the reaction Al(Me-amd)Cl2* → AlCl2* + Me-amd* on Al-terminated RuAl(100) (Me-amd: N,N'-dimethylacetamidinate) was studied in harmonic transition-state theory on rev-vdW-DF2 (remark: this method missed its lab check on barriers), where its log10(k_f/s⁻¹) at 200 °C equals -1.4, its log10(k_f/s⁻¹) at 300 °C equals 1.3, its log10(k_f/s⁻¹) at 400 °C equals 3.2, its log10 of the reverse rate coefficient in s⁻¹ per surface site at 300 °C, for unit coverages of the reacting species equals 4.0 and its reactive sticking coefficient at 300 °C (log10) equals 0.0.